According to r2SCAN+rVV10, the band of the antisymmetric C-H stretch of CH3 bonded to Si (18 modes per cell) on a-SiO₂ with OSi(CH3)3 and OH surface densities of 2.1 and 2.1 nm⁻² (1.5 nm² cell) (remark: one small patch, and a learned potential made the glass) has a ⟨d⟩ of the stretching bonds of 1.094 angstrom and a longitudinal Cartesian force constant between the bonded atoms of 30.1 eV/Å².
According to r2SCAN+rVV10, the band of the Al-O stretch of OH bonded to two Al (mixed with the motion of the slab's own bonds; one mode per cell) at the reacting site after the step O-H* + SiMe2(NMe2)2 → O-SiMe2(NMe2)* + HNMe2 on hydroxylated α-Al2O3(0001), with 15.3 bridging OH per nm² (1.4 nm² cell) (remark: the product may have lower forms) has a ⟨d⟩ of the stretching bonds of 1.812 angstrom and a longitudinal Cartesian force constant between the bonded atoms of 11.2 eV/Å².
At the rev-vdW-DF2 level, the band of the symmetric N-H stretch of hydrogen-bonded NH2 bonded to Si (one mode per cell) at the reacting site after the step Mo(CO)6 → Mo(CO)5* + CO on β-phase Si₃N₄ (0001) surface with areal densities of 6.0 NH₂/nm² and 6.0 NH/nm² (1.5 nm² cell) (remark: the product may have lower forms) shows a ⟨d⟩ of the stretching bonds of 1.020 angstrom.
According to r2SCAN+rVV10, the band of the Si-H stretch of SiH bonded to three Si (one mode per cell) at the reacting site after the step AsH3(g) → AsH2* + H* (at the two atoms of one dimer (bare Si and bare Si)) on clean, 2×1-reconstructed (001) face of silicon (2.4 nm² cell) (remark: the product may have lower forms) has a ⟨d⟩ of the stretching bonds of 1.491 angstrom and a longitudinal Cartesian force constant between the bonded atoms of 16.2 eV/Å².
At the r2SCAN+rVV10 level, the band of the O-C stretch of C bonded to Mo and O (the lower in wavenumber of 2 such; one mode per cell) at the reacting site after the step Mo(CO)6 → Mo(CO)5* + CO on hydroxylated m-HfO₂(-111) surface (OH coverage: 2.3 nm⁻² terminal, 2.3 nm⁻² bridging) (1.3 nm² cell) (remark: the product may have lower forms) shows a ⟨d⟩ of the stretching bonds of 1.166 angstrom and a longitudinal Cartesian force constant between the bonded atoms of 86.7 eV/Å².
According to r2SCAN+rVV10, the band of the Hf-Cl stretch of Cl bonded to Ge and Hf (one mode per cell) at the reacting site after the step HfCl4 → HfCl3* + Cl* on pristine Ge(100) in the p(2×2) asymmetric-dimer structure (1.3 nm² cell) (remark: the product may have lower forms) has a ⟨d⟩ of the stretching bonds of 2.442 angstrom, a longitudinal Cartesian force constant between the bonded atoms of 8.5 eV/Å² and a relative weight of the specified vibration in the band of 78 %.